At the r2SCAN on HSE06 geometries level, a nearest-neighbor v_O–In_Hf pair in monoclinic hafnium dioxide (+2 charge state, spin-1/2, at the O site with 3 Hf neighbors at an average distance of 2.08 Å, near-C1 symmetry) shows a net spin magnetization summed over all Hf sites of -0.03 electrons, a net spin magnetization summed over all In sites of -0.01 electrons and a net spin magnetization summed over all O sites of 1.04 electrons.